First-principles data

DFT-HSE06 predicts that TaV2 (space group I4/mmm) has a density of states N(E) averaged over approximately E_F ± 0.2 eV of 1.034 states/eV per atom and an average Fermi velocity of 4.228 10⁵ m/s. r²SCAN+rVV10 predicts that NbSnSeTe3 (space group P3m1) has an atomic volume of 28 Å3/atom.